NiFe (space group R-3m), Ni_Fe^×, 32-atom simulation cell, Ni-rich chemical potentials by DFT (LDA) (remark: doubtful: it includes the strain energy of another functional's geometry) => ΔEf 0.0 eV
Al3Ga3As4Sb2 (space group Cm) by PET-OMat-S+D3(BJ) (machine-learned potential) => volume per atom 25 Å³/atom